| Formula | Symmetry | Case | Theory | Remark | Result |
|---|---|---|---|---|---|
| InAlAsSb | No. 160 | - | PET-OMat-S (machine-learned potential) | - | V/N 29.7 Å3/atom |
| SrMn2As2 | No. 164 | neutral antisite manganese on the arsenic sublattice, vs. pure elements, 30 atoms/cell | DFT (PBEsol) | not the ground state; doubtful | formation enthalpy 3.25 eV |